Computed values

[PBEsol] hexagonal Ti3Zr3Ge2P [P-62m]: lowest zone-centre optic mode frequency (negative when imaginary) = 144.5 cm-1
[PET-OMat-S (machine-learned potential)] cubic Ge5SiN8 [F-43m]: lowest zone-centre optic mode frequency (negative when imaginary) = 143.0 cm-1, Tr(κ_L)/3 at room temperature = 33.90 W m-1 K-1, isotropic average of the lattice thermal conductivity tensor at room temperature in the absence of isotopic disorder = 35.83 W m-1 K-1
[WC] tetragonal KMg4SbBi2 [P4/mmm], +2.4% uniaxial strain along [001], other dimensions held: lowest zone-centre optic mode frequency (negative when imaginary) = 42.94 cm-1
[HSE06] rhombohedral Al3CuTi2 [R-3m], +1.5% biaxial strain in the (11-20) plane: lowest zone-centre optic mode frequency (negative when imaginary) = 114.4 cm-1
[PBEsol] tetragonal Nb4Ta3 [I4/mmm], -2.4% biaxial strain in the (001) plane, other dimensions held: lowest zone-centre optic mode frequency (negative when imaginary) = 41.21 cm-1
[PBEsol] Mg3ZnSe4 [P-43m]: lowest zone-centre optic mode frequency (negative when imaginary) = 71.51 cm-1, average high-frequency dielectric constant = 5.324, orientationally averaged refractive index in the long-wavelength limit = 2.308, optical birefringence (extraordinary minus ordinary) = 0.000
[PBEsol] NiAs-type MgTe, +1.5% biaxial strain in the (0001) plane, other dimensions held: lowest zone-centre optic mode frequency (negative when imaginary) = 90.07 cm-1, average high-frequency dielectric constant = 9.110, orientationally averaged refractive index in the long-wavelength limit = 3.018, optical birefringence (extraordinary minus ordinary) = 0.022
[r2SCAN] orthorhombic SiC [Imm2], -1.6% biaxial strain in the (100) plane: lowest zone-centre optic mode frequency (negative when imaginary) = 259.9 cm-1, Tr(κ_L)/3 at room temperature = 254.4 W m-1 K-1, isotropic average of the lattice thermal conductivity tensor at room temperature in the absence of isotopic disorder = 278.1 W m-1 K-1 [observed: unstrained SiC (hexagonal (listed as wurtzite), P63mc): thermal conductivity = 4.9 W/(cm K)]
[PET-OMat-S (machine-learned potential)] hexagonal Al3NiRhIrZr3 [P-6]: lowest zone-centre optic mode frequency (negative when imaginary) = 114.4 cm-1
[PET-MAD-S 1.6 (machine-learned potential)] tetragonal HgCd2MgSe4 [I-42m], -1.2% biaxial strain in the (001) plane: lowest zone-centre optic mode frequency (negative when imaginary) = 33.17 cm-1
[PET-MAD-S 1.6 (machine-learned potential)] orthorhombic Ge2Sn4SiC [Amm2], +0.8% uniaxial strain along [100]: lowest zone-centre optic mode frequency (negative when imaginary) = 46.77 cm-1
[PET-OMat-S (machine-learned potential)] hexagonal AuCaSb [P6_3mc], +2.4% uniaxial strain along [1-100], other dimensions held: lowest zone-centre optic mode frequency (negative when imaginary) = 38.75 cm-1
[PBEsol] ScInAlN3 [P3m1], at 2 GPa: lowest zone-centre optic mode frequency (negative when imaginary) = 134.8 cm-1, Tr(κ_L)/3 at room temperature = 10.57 W m-1 K-1, κ_ph(300 K) perpendicular to the c axis = 11.31 W m-1 K-1, c-axis phonon thermal conductivity κ_ph at room temperature = 9.088 W m-1 K-1, isotropic average of the lattice thermal conductivity tensor at room temperature in the absence of isotopic disorder = 10.58 W m-1 K-1
[MACE-MPA-0 (machine-learned potential)] cubic GaZnCoCu [F-43m]: lowest zone-centre optic mode frequency (negative when imaginary) = 141.9 cm-1
[MACE-MPA-0+D3(BJ) (machine-learned potential)] trigonal Ti2ZrHfS8 [P3m1], -3% uniaxial strain along [11-20], other dimensions held: lowest zone-centre optic mode frequency (negative when imaginary) = 15.07 cm-1
[r2SCAN] stannite-type CdCu2GeTe4, at 0.5 GPa: lowest zone-centre optic mode frequency (negative when imaginary) = 43.03 cm-1
[PET-OMat-S (machine-learned potential)] HfMoNiSi2 [I-4m2]: lowest zone-centre optic mode frequency (negative when imaginary) = 54.64 cm-1
[PBEsol] hexagonal HfB2, +3% uniaxial strain along [11-20]: lowest zone-centre optic mode frequency (negative when imaginary) = 431.0 cm-1
[LDA] tetragonal B2PAs [P-4m2], at 12 GPa: lowest zone-centre optic mode frequency (negative when imaginary) = 247.1 cm-1
[EAM (force field)] tetragonal Ti2W2Ta [I4/mmm]: lowest zone-centre optic mode frequency (negative when imaginary) = 105.0 cm-1
[LDA] orthorhombic Hf2N2Se [Immm]: lowest zone-centre optic mode frequency (negative when imaginary) = 48.79 cm-1, average high-frequency dielectric constant = 8.716, orientationally averaged refractive index in the long-wavelength limit = 2.952
[r2SCAN] rhombohedral Cd2Ir3Zr2 [R-3m], -1.2% uniaxial strain along [1-100]: lowest zone-centre optic mode frequency (negative when imaginary) = 71.62 cm-1
[HSE06] FeInF6 [R-3] (remark: not the ground state): lowest zone-centre optic mode frequency (negative when imaginary) = 76.27 cm-1
[r2SCAN] tetragonal ZnNi2Sc3 [P4/mmm], +1.2% biaxial strain in the (100) plane: lowest zone-centre optic mode frequency (negative when imaginary) = 92.10 cm-1